Simulation summary

B₅P₂As₂Sb [R3m]
functional: HSE06
calculated smallest valence-to-conduction band gap at the same k-point: 2.512 eV
reciprocal of the direction-averaged inverse hole effective mass: 0.306 mₑ

PtZrGe [F4̄3m]
functional: HSE06
calculated smallest valence-to-conduction band gap at the same k-point: 2.479 eV